Calculated properties

HISS gives Hf2FeCu (space group P4/mmm, #123) an elastic constant C13 of 114.0 GPa, an elastic constant C33 of 245.8 GPa, an elastic constant C44 of 105.6 GPa, a Poisson's ratio (Hill average) of 0.249, a longitudinal speed of sound in a polycrystal of 4.812 km/s and a transverse speed of sound in a polycrystal of 2.781 km/s.
DFT (LDA) gives Li8TeSe3O16 (space group P2, #3) a calculated band gap of 2.32 eV.
HISS predicts that lutetium dodecaboride (LuB12) (space group Fm-3m, #225) (lattice fixed to that of NpB12) has a calculated band gap of 0.00 eV. Measurements on unstrained LuB12 (Fm-3m) find a band gap of 0 eV (a metal, no gap).
DFT-HSE06 predicts that PuOs2Ge2 (space group I4/mmm, #139) has a net magnetic moment of 1.06 μB/atom.
DFT-r2SCAN gives Mn4Fe2GaGe (space group Pmmm, #47) (remark: doubtful: it includes the strain energy of another functional's geometry) a formation energy of -0.02 eV/atom.
DFT-HSE06 predicts that ScInC3N6 (space group Cm, #8) has an onset of strong absorption (10 per μm) of 3.695 eV, a reflectance at 589 nm of 15.48 %, a refractive index at 589 nm of 2.298, an extinction coefficient at 589 nm of 0.000, a refractive index at 193 nm of 1.852 and an extinction coefficient at 193 nm of 1.111.
DFT-HSE06 gives In2Ga2AlSb5 (space group C222, #21) a density of 5.326 g/cm³, a mean distance to the nearest neighbour of 2.704 Å, a lattice constant a of 6.300 Å, a lattice constant b of 31.57 Å and a lattice constant c of 6.300 Å.
Stillinger-Weber (force field) predicts that Cd4Hg2SeTe5 (space group Cm, #8) (at 3 gigapascals) has a volume of 30.8 Å³/atom.
PET-OMat-S (machine-learned potential) predicts that strontium pyroantimonate (Sr2Sb2O7) (space group C2/m, #12) has a shear modulus (Hill average) of 21.46 GPa, a Young's modulus (Hill average) of 58.52 GPa, a Poisson's ratio (Hill average) of 0.364, a longitudinal speed of sound in a polycrystal of 4.821 km/s, a transverse speed of sound in a polycrystal of 2.230 km/s and an elastic Debye temperature of 282.4 K.
EAM (force field) gives PtNi (space group Pmmn) (-2% uniaxial strain along [001]) a volume of 12.6 Å³/atom.
DFT-HSE06 predicts that SrCaTiO4 (space group Cmcm, #63) has a calculated band gap of 3.47 eV.
DFT-HSE06 predicts that Ca2ScRuO6 (space group C2/m, #12) has a lattice constant a of 9.487 Å, a lattice constant b of 5.538 Å, a lattice constant c of 5.534 Å, a density of 4.492 g/cm³, a mean distance to the nearest neighbour of 2.028 Å and a β of the conventional cell of 125.0 °.
optB88-vdW gives LaAuO2 (space group Pnnm, #58) (+1% biaxial strain parallel to (010)) an energy relative to the unstrained cell of 1.812 meV/atom and a mean in-plane stress, positive in tension of 1.610 GPa.
SevenNet-0 (machine-learned potential) gives La2NiP (space group Pnma) a bulk modulus of 56 GPa.
EAM (force field) predicts that Ta2Mo5 (space group I4/mmm, #139) has a volume of 16.2 Å³/atom.
PET-MAD-S 1.6 (machine-learned potential) predicts that Pd4Ag2ZnGa (space group P4/mmm, #123) has a bulk modulus of 122 GPa.
optPBE-vdW gives MgSc2Sn2 (space group P4/mbm, #127) a density of states within about 0.2 eV of the Fermi level of 0.465 states/eV per atom.
DFT-PBEsol predicts that La2Ni4Al3Si (space group P-4m2) has a density of states within about 0.2 eV of the Fermi level of 0.746 states/eV per atom.
HSE06+D3 gives C12H10Cl2HgN2O4 (space group P-1, #2) (at 2 gigapascals) a calculated smallest direct gap of 3.203 eV.
DFT-PBEsol predicts that UFeS3 (space group Cmcm, #63) (+2.4% strain applied along the [001] axis) has a longest distance from Fe to its first shell of neighbours of 2.288 Å and a mean transverse strain of -1.073 %.
DFT-PBEsol predicts that AgCu2S2O10 (space group C2/m, #12) (at 2.5 gigapascals) (remark: doubtful: a label or description may not fit the structure that was computed) has a volume of 11.4 Å³/atom.
GAM gives Ag2AlGaO4 (space group R-3m, #166) a shear modulus (Hill average) of 47.69 GPa, a Young's modulus (Hill average) of 127.1 GPa, an elastic constant C11 of 222.6 GPa, an elastic constant C12 of 77.01 GPa and an elastic constant C13 of 48.01 GPa.
r2SCAN+SOC gives Pd7Al3 (space group C2/m, #12) (-2.4% biaxial strain parallel to (010)) a density of states within about 0.2 eV of the Fermi level of 0.294 states/eV per atom.
PET-MAD-S 1.6 (machine-learned potential) predicts that BaLiSeF (space group P4/nmm) (remark: without LO-TO splitting) has a highest zone-center phonon frequency of 396 cm-1.